Formula & Symmetry & System & Functional & Result \\
\hline
GeN4SnZn2 & Pc & - & GLLB-SC & hole mass (harmonic mean over directions) 0.374 m_e \\
LiNbS3 & R-3 & (11-20) facet, 6.1 Å thin film & HSE06@PBE & electron affinity 4.91 eV \\
CuMgO2 & I41/amd & (001) facet, 4.5 Å thin film & MACE-MPA-0 (machine-learned potential) & surface energy 0.34 J/m² \\
Pb2ZrTiO6 & Fm-3m & - & GGA-PBE & energy of formation -2.36 eV per atom \\